Calculated properties

According to r²SCAN ΔSCF on HSE06 geometries, a Si atom (bonded to 1 H at 1.48 Å, 1 N at 1.71 Å and 2 Si at 2.32 to 2.33 Å; bonded to the added H; 1.3 Å into the Si from the interface) at interstitial H (charge +1; 0.1 Å into the Si from the interface) in a stack of Si4O5N2 on (001)-oriented Si (remark: atoms' shifts narrowly missed their lab check; one small model of the interface; includes a wider rearrangement of the stack; atoms move off their sites; the frozen core made Si's shifts 12% too large in test molecules) has a Si 2p CLS vs. the average BE inside defect-free Si of 0.83 eV.
At the HSE06 level, Bi on Si's site next to interstitial N in diamond cubic Si [Fd-3m] (charge +1, spin 1/2, about Cs symmetry, nucleus: N with 3 Si at 1.73 to 1.76 Å, part of the defect, 1.73 Å from the atom with the most spin) (remark: sensitive to the k-mesh; rough, as it's sensitive to the k-mesh) shows an a_iso(¹⁴N) of 9.54 MHz and a ¹⁴N dipolar HFCC A_dip (A∥ = A_iso + 2A_dip) of 1.46 MHz.
At the rev-vdW-DF2//r²SCAN+rVV10 level, the ligand transfer F* + B(CH3)3 → CH3* + BF(CH3)2, which hands CH3 to a top Hf atom (originally bonded to 5 F and 1 O) on amorphous HfO2 (6.7 F nm⁻²) (1.19 nm^2 surface supercell) (remark: r2SCAN+rVV10 missed its lab check on barriers; a lower path may exist; one patch of a glass that a learned potential made; the surface is metastable, as it has a lower form) shows an activation barrier relative to the adsorbed state of 0.93 eV, an apparent activation barrier relative to the separated reactants of 0.47 eV, a reverse activation energy from the adsorbed products of 0.15 eV and an effective activation energy Ea,eff (largest uphill climb from any state to a later one, desorption included) of 1.16 eV.
At the r2SCAN level, an In atom (neighbours O at 2.02, 2.08, 2.14 and 2.27 Å; nearest metal In at 3.11 Å; 3.53 Å from the defect) at an O vacancy (charge +2; the missing O was bonded to 2 In and 2 Zn; nearest metals In at 2.0 Å, In at 2.2 Å, Zn at 2.6 Å, Zn at 2.9 Å and Zn at 3.1 Å) in amorphous In-Ga-Zn oxide (In:Ga:Zn = 3:1:1) (remark: such values missed their lab check, which had only other elements; a learned potential made the glass; includes a lasting rearrangement of the glass; the sign means little, as η is near 1) shows a QCC C_Q for In-115 of -346 MHz and a quadrupolar asymmetry parameter ηQ of 0.96.
At the BEEF-vdW on rev-vdW-DF2 geometries level, an ordered monolayer of the alkyne C8H6 (R-C≡CH → RCC* + ½ H2, R = phenyl) on unfunctionalized TiN(100) (4.48 molecules per square nanometre, with 2 in the computational cell) (remark: this kind of calculation missed its lab check; such changes were mostly too negative) shows a work function shift ΔΦ on coating of 1.00 eV.
According to r2SCAN, Sc on Si's site next to interstitial F in 4H-SiC [P63mc] (4H polytype, charge 0, on the C site with 4 Si at 1.89 Å and the Si site with 4 C at 1.88 to 1.89 Å, atom: Sc with 1 F at 1.87 Å, 4 C at 2.08 to 2.20 Å and 3 Si at 2.58 to 2.59 Å, part of the defect) has a Sc Bader charge q (ground state) of 1.68 e.
At the r2SCAN level, Y-site Ge adjacent to Y-site Si in cubic yttrium sesquioxide [Ia-3] (charge state +2, at the Y site coordinated by 6 O at 2.25–2.33 Å) (remark: such values missed their lab check) shows an initial-state shift in O 1s core-electron binding energy (ΔCEBE) from its perfect-crystal value, for a single atom 1.4 Å from the defect center of 0.80 eV, an initial-state shift in O 1s core-electron binding energy (ΔCEBE) from its perfect-crystal value, for a single atom 1.5 Å from the defect center of 1.03 eV, an initial-state shift in O 1s core-electron binding energy (ΔCEBE) from its perfect-crystal value, for a single atom 2.4 Å from the defect center of 1.00 eV, an initial-state shift in O 1s core-electron binding energy (ΔCEBE) from its perfect-crystal value, for a single atom 2.5 Å from the defect center of 1.04 eV, an O 1s core-electron binding energy shift ΔCEBE referenced to defect-free bulk (initial-state model, mean of 2 atoms at a distance of 2.7 Å from the defect centre) of 1.48 eV and an initial-state shift in O 1s core-electron binding energy (ΔCEBE) from its perfect-crystal value, for a single atom 3.4 Å from the defect center of -0.02 eV.
At the PBEsol level, the Co-doped Σ7 (321)[-111] symmetric tilt grain boundary of fcc Ir (boundary loaded with 1.21 solute atoms per nm²) (remark: the same calculation in r2SCAN missed its lab check) shows a min. E_seg, E(most stable segregation site) − E(most stable site in bulk Ir) of -0.03 eV.
At the RPBE on r²SCAN geometries level, solute Co atoms in zirconium(IV) carbide [Fm-3m] (element-rich limits at μi = μi(pure element) or where a vacancy formation energy reaches zero, other compounds neglected) (remark: not checked against measurements) shows a Zr-rich equilibrium activation enthalpy of interstitial diffusion, with its most stable site as the zero of energy of 2.23 eV and a C-rich equilibrium activation enthalpy of interstitial diffusion, with its most stable site as the zero of energy of 2.09 eV.
At the PBE0-D3(BJ)/SMD//B3LYP-D4 level, H3PO4 attack on a Si(OH)2F-OSi(OH)3 cluster representing SiO2 with Si–O bond rupture in aqueous medium (with 2 extra explicit water molecules and 1 M etchant, via an associative route) (remark: this method missed its lab check) shows a free energy of the pre-reaction complex with respect to the isolated reactants at 25 °C of -11.3 kJ mol⁻¹, a ΔG_TS1 relative to the sum of the isolated reactants (Si–O bond making, T = 25 °C) of 28.9 kJ mol⁻¹, a Gibbs free energy change for forming the intermediate adduct from the separated reactants at 25 °C of 20.2 kJ mol⁻¹, a Gibbs free energy of TS2 (Si–O bond cleavage with H transfer) relative to the separated reactants at 25 °C of 45.0 kJ mol⁻¹ and a ΔG of the product complex vs. separated reactants (25 °C) of 11.5 kJ mol⁻¹.
At the r2SCAN level, a Si vacancy with added 2 H near the interface of HfO2 on Si(001) (d = 3.1 Å into Si, interface 1: upper Si(001)/HfO2) (remark: one site in one model; one charge is only metastable; the passivant doesn't stay bonded at the defect; includes a wider rearrangement of the stack; its rebonding leaves an atom further out short of a bond; its depth differs with its charge; the same calculation in HSE06 missed its lab check) shows an ε(+4/0) − E_VBM, Si of -0.07 eV.
At the r2SCAN level, a Ga atom (bonded to 5 O at 1.86 to 2.06 Å) in amorphous InGaZnO_x (In/Ga/Zn molar ratio 1/4/1) (pristine, quenched model 4) (remark: such values missed their lab check; a learned potential made the glass) shows a gallium-71 quadrupolar coupling C_Q of -12.1 MHz and a quadrupolar asymmetry parameter ηQ of 0.89.
At the r²SCAN+rVV10 level, In2S3 bilayer of the α-In2Se3 type, fourfold side down over fourfold side up, going from AcBbA BcCaB to AcBbA CaAbC stacking by sliding (under a normal load of 1 GPa, stacking sequence read from the bottom, uppercase = anion) (remark: not checked against measurements; a layer's own planes slip at some shifts, so it may keep its form only by symmetry) shows a FK-model line energy of a shear stacking boundary of 0.870 eV/nm, a γDW (tensile, Frenkel-Kontorova) of 1.558 eV/nm and a tensile domain wall width (Frenkel-Kontorova model) of 5.32 nm.
According to r2SCAN, an O atom (bonded to 3 In; 3.96 Å from the defect) at interstitial H (charge -1; as H on metal; nearest metals In at 1.9 Å, In at 2.7 Å, In at 2.9 Å, In at 3.1 Å and In at 3.2 Å) in In2O3 in the amorphous state (remark: not checked against measurements; a learned potential made the glass; usually not the lowest form at this charge; without the cell's charged background, about 0.2 eV higher per unit of positive charge; with the core hole its sign may differ) has an O 1s binding energy shift without final-state effects, relative to the O average in the defect-free film of -0.38 eV and an initial-state oxygen 1s core-electron binding energy minus that of the same atom without the defect of -0.14 eV.
According to r²SCAN+rVV10, Si(OEt)4 adsorbed on bare Al(111) (coverage 0.91 × 10¹⁴ cm⁻², molecular state) has a Δφ upon adsorption of -1.11 eV.
According to r²SCAN+rVV10, the reaction Ge-Ge + NH3 → Ge-NH2 + H-Ge of one molecule with one Ge-Ge bond in GeSe in the amorphous state (representative site, bond length 2.64 Å, first shell of attacked Ge: 2 Se + 1 Ge, first shell of leaving Ge: 2 Se + 2 Ge at 109°, 111°, 131° to the bond) (remark: a learned potential made the glass; other bonds change too; includes a lasting rearrangement of the glass) has a ΔZPE‡ relative to the separated gas molecule and glass host of -0.09 eV and a change in zero-point energy on reaction (from the free molecule and the empty glass) of -0.02 eV.
According to optB86b-vdW on r²SCAN geometries, Pd on C's site in TaC [Fm-3m] (rich limits set by the pure elements or spontaneous vacancies, ignoring other compounds) (remark: not checked against measurements) has a heat of solution of bulk palladium at the Ta-rich limit of 3.31 eV and a heat of solution of bulk palladium at the C-rich limit of 3.91 eV.
According to PBEsol ΔSCF on r²SCAN geometries, Al on Si's site next to interstitial K in α-quartz SiO2 [P3221] (charge 0, atom: Al with 4 O at 1.70 to 1.77 Å, part of the defect) (remark: such values missed their lab check, which had only other elements) has an Al 2p XPS chemical shift vs. Al on the Si site (q = -1) of 1.23 eV.
According to HSE06, O-site F adjacent to Si on the Hf site in hafnium(IV) silicate [I41/amd] (charge 0, spin 1/2, about C1 symmetry, nucleus: O with 1 Si at 1.60 Å and 1 Hf at 2.15 Å, 2.45 Å from the atom with the most spin) has an isotropic hyperfine parameter a for ¹⁷O of -87.9 MHz, a ¹⁷O anisotropic HFCC A_aniso (A∥ = A_iso + 2A_aniso) of -7.86 MHz, an electric quadrupole interaction constant eQV_zz/h of O-17 of 2.61 MHz, an electric field gradient asymmetry parameter of 0.87, a net spin within the atom's Voronoi cell of 0.064 electrons and a s-orbital spin population in the atom's PAW sphere of 0.010 electrons.
At the optB86b-vdW on r²SCAN geometries level, dissolved Hf in TiSi2 [Cmcm] (rich limits set by the pure elements or spontaneous vacancies, ignoring other compounds) (remark: the same calculation in r2SCAN missed its lab check) shows a Ti-rich equilibrium activation enthalpy of diffusion via V_Ti, with its most stable site as the zero of energy of 8.17 eV and an activation energy for Ti-vacancy-mediated diffusion at equilibrium under Si-rich conditions, referenced to the most stable site of 6.40 eV.
At the r2SCAN level, a Zn atom (bonded to 5 O; to 4 O without the defect; 3.92 Å from the defect) at interstitial H (charge -1; as H on metal; nearest metals Zn at 1.6 Å, In at 1.8 Å, Zn at 2.4 Å, Zn at 2.9 Å and Zn at 3.1 Å) in amorphous In-Zn oxide (In:Zn = 1:2) (remark: such values missed their lab check; a learned potential made the glass; usually not the lowest form at this charge; the sign means little, as η is near 1) shows a ⁶⁷Zn C_Q of -23.8 MHz and a quadrupolar asymmetry parameter ηQ of 0.94.
According to PBEsol on HSE06 geometries, Ga-site Ca adjacent to a Ga monovacancy in beta-gallium sesquioxide [C2/m] (charge -1, spin 1/2, on the Ga site with 4 O at a mean 1.84 Å and the Ga site with 6 O at a mean 2.00 Å, about C1 symmetry, nucleus: O with 1 O at 1.30 Å, 1 Ga at 2.18 Å and 1 Ca at 2.37 Å, with the most spin) (remark: the sign means little, as η is near 1) has an electric quadrupole interaction constant eQV_zz/h of O-17 of 13.8 MHz.
According to HSE06 on r²SCAN geometries, a Ga atom (bonded to 4 O; 3.54 Å from the defect) at an O vacancy (charge +2; the missing O was bonded to 3 Ga; nearest metals Ga at 2.5 Å, Ga at 3.3 Å, Zn at 3.3 Å, Zn at 3.4 Å and Ga at 3.5 Å) in amorphous gallium-zinc oxide (2:1 Ga:Zn) (remark: such values missed their lab check; a learned potential made the glass; includes a lasting rearrangement of the glass) has a gallium-71 quadrupolar coupling C_Q of -20.9 MHz.
According to HSE06 ΔSCF, a Si atom (bonded to 1 H at 1.48 Å, 2 O at 1.62 to 1.63 Å and 1 Si at 2.38 Å; bonded to the added H; 0.2 Å into the amorphous SiO2 from the Si/SiO2 interface at the channel's upper face) at interstitial H (charge 0; spin moment 1 μB; 1.3 Å into the amorphous SiO2 from the Si/SiO2 interface at the channel's upper face) in a stack of ZrO2/SiO2 gate stack on Si(001) (remark: atoms' shifts narrowly missed their lab check; one small model of the interface; the mean of any spin-split line; the frozen core made Si's shifts 12% too large in test molecules; includes this model's interface dipole) has a Si 2p CLS vs. the average BE inside defect-free Si of 1.94 eV.
At the r2SCAN level, a Zn atom (bonded to 4 O; 2.50 Å from the defect) at an O vacancy holding two H (charge +2; as one H on metal and a hydroxyl; the missing O was bonded to 4 Zn; nearest metals Zn at 1.9 Å, Zn at 1.9 Å, Zn at 2.3 Å, Zn at 2.9 Å and Zn at 3.1 Å) in amorphous gallium-zinc oxide (1:5 Ga:Zn) (remark: such values missed their lab check; a learned potential made the glass; the sign means little, as η is near 1) shows a ⁶⁷Zn C_Q of 22.3 MHz and a quadrupolar asymmetry parameter ηQ of 0.99.
At the r²SCAN+rVV10 level, a C atom (in C2H6Al; bonded to 3 H and Al; one of 2 alike) of the adsorbed product of the step AlMe3 → AlMe2* + Me* on bare Ge(100), with buckled dimers (p(2×2)) (coverage 0.78 per nm²) (remark: the product may have lower forms) shows a smallest bond length d(C–H) of 1.09 Å, a C-H bond length (max) of 1.10 Å, an interatomic distance between bonded C and Al atoms of 1.96 Å and a perpendicular height above the outermost heavy atom of the adsorbate-free substrate of 1.8 Å.
At the PBEsol level, the band of the antisymmetric C-H stretch of CH3 bonded to Si (6 modes per cell) at the reacting site after the step O-H* + SiMe3(NMe2) → O-SiMe3* + HNMe2 on hydroxylated α-Al2O3(1-102), with 4.1 terminal OH and 4.1 bridging OH per nm² (1.2 nm² cell) (remark: not checked against measurements; the product may have lower forms; rough, from few k-points) shows an in-plane IR intensity per cell (x + y) of 51 km/mol.
According to HSE06 ΔSCF on r²SCAN geometries, a Ga atom (neighbours O at 1.85, 1.87, 1.88 and 2.24 Å; H at 1.71 Å; nearest metal In at 3.02 Å; 1.71 Å from the defect) at an O vacancy holding two H (charge 0; as two H on metals; the missing O was bonded to 1 In and 2 Ga; nearest metals Ga at 2.1 Å, In at 2.1 Å, Ga at 2.4 Å, Ga at 3.2 Å and In at 3.7 Å) in amorphous InGaZnO_x (In/Ga/Zn molar ratio 3/2/1) (remark: not checked against measurements; a learned potential made the glass) has a Ga 2p core-level binding energy shift relative to the Ga average in the defect-free film of -0.02 eV.
According to r²SCAN on HSE06 geometries, Hf-site Mn in hafnium zirconate [Pc] (polar orthorhombic phase, Hf and Zr in alternate (001) planes, charge +1, spin 2, about C1 symmetry, nucleus: O with 2 Hf at 2.01 to 2.23 Å and 1 Zr at 2.16 Å, 4.01 Å from the atom with the most spin) (remark: a state with opposed spins is lower; the ground state is unsure) has an electric quadrupole interaction constant eQV_zz/h of O-17 of 1.60 MHz and a net spin within the atom's Voronoi cell of 0.062 electrons.
At the r2SCAN level, vanadium (V, which isn't a vacancy) on Ge's site in rutile GeO2 [P42/mnm] (charge +1) shows an O Bader charge averaged over 6 atoms located 1.9 Å from the center of the defect of -1.17 e, a Ge Bader charge averaged over 2 atoms located 2.9 Å from the center of the defect of 2.58 e and an O Bader charge averaged over 7 atoms located 3.4 Å from the center of the defect of -1.29 e.
At the r²SCAN-D4//ωB97X-D3(BJ) level, the reactant complex of the gas-phase ligand exchange NbBr5 + Al(N(CH3)2)3 → Nb(N(CH3)2)Br4 + Al(N(CH3)2)2Br (singlet state) (remark: not checked against measurements) shows a relative enthalpy at 298 K (vs. separated reactants) of -47.8 kJ mol⁻¹.
At the r2SCAN level, a Ga atom (bonded to 5 O at 1.92 to 2.04 Å) in amorphous Ga-Zn oxide (Ga:Zn = 5:1) (defect-free, quenched sample 4) (remark: such values missed their lab check; a learned potential made the glass) shows a gallium-71 quadrupolar coupling C_Q of 10.4 MHz and a quadrupolar asymmetry parameter ηQ of 0.49.